* Ca2GaMoO6 in P21/c: r2SCAN+U single-axis rms displacement u_rms (Ca, 0 K) 0.048 Å, single-axis rms displacement u_rms (Ga, 0 K) 0.036 Å, single-axis rms displacement u_rms (Mo, 0 K) 0.030 Å, single-axis rms displacement u_rms (O, 0 K) 0.056 Å
* ThSi2-type YSi₂: r2SCAN average Y vibrational frequency ωav 120 1/cm, average Si vibrational frequency ωav 261 1/cm
* Zn2Si2As3P in C2: r2SCAN maximum longitudinal piezoelectric modulus e 0.12 C/m², maximum longitudinal piezoelectric strain constant 0.9 pC/N, maximum shear piezoelectric coefficient d 2.2 pC/N, magnitude of the hydrostatic piezoelectric strain constant 0.4 pC/N, largest longitudinal piezoelectric voltage constant 8.2 mV m/N, highest electromechanical coupling constant K² (thickness mode) 0.1 %
* Ba₂La₃Si₃O₁₂F in P6₃/m, at T = 600 K: r2SCAN median phonon mean free path for heat conduction 21 nm, median group velocity of heat-carrying phonons 2.7 km/s, median phonon scattering time for heat-carrying modes 6.7 ps
* Al₁₁O₁₅N in P1, electron transport: r2SCAN + spin-orbit coupling maximum PF/τ at 300 K 2.6 ×10¹⁰ W/(m K² s), maximum PF/τ at 600 K 7.2 ×10¹⁰ W/(m K² s), maximum PF/τ at 900 K 13 ×10¹⁰ W/(m K² s)
* CaNiPt3O8 in R-3m: r2SCAN+U specific heat cv at 298 K 0.293 J g⁻¹ K⁻¹
* InTe in R3̄m: r2SCAN+rVV10 vibrational free energy at 50 K 18 meV atom⁻¹, vibrational free energy at 100 K 9 meV atom⁻¹, vibrational free energy at 200 K -22 meV atom⁻¹, vibrational free energy at 298 K -65 meV atom⁻¹, vibrational free energy at 600 K -241 meV atom⁻¹, vibrational free energy at 1000 K -534 meV atom⁻¹
* Cu₂ZrSeS₂ in C2/m, electron transport: HSE06 + spin-orbit coupling highest power factor normalised by the relaxation time at 300 K with a Seebeck coefficient of magnitude no less than 100 microvolts per K 5.5 ×10¹⁰ W/(m K² s)
* ordered CaSe₀.₅S₀.₅ in R3̄m: r2SCAN rms displacement of S along one axis at 0 K 5.3 pm, rms displacement of S along one axis at 300 K 9.0 pm, rms displacement of Ca along one axis at 0 K 5.1 pm, rms displacement of Ca along one axis at 300 K 9.3 pm, rms displacement of Se along one axis at 0 K 4.3 pm, rms displacement of Se along one axis at 300 K 8.9 pm
* black dioptase (CuSiO3) in R-3, at 300 K: r2SCAN lattice thermal conductivity κL in the a direction 7.0 W/m-K, LTC along the b-axis 7.0 W/m-K, κ_lat (c axis) 8.6 W/m-K
* ordered MoSe₀.₅S₁.₅ in P3m1: HSE06 + spin-orbit coupling intrinsic thermopower at 600 K with a scattering rate proportional to the density of states 163 μV K⁻¹, intrinsic thermopower at 900 K with a scattering rate proportional to the density of states 108 μV K⁻¹
* VP₂O₇ in Fdd2, at T = 300 K: r2SCAN+U median phonon mean free path for heat conduction 7.5 nm, median group velocity of heat-carrying phonons 2.7 km/s, median phonon scattering time for heat-carrying modes 2.8 ps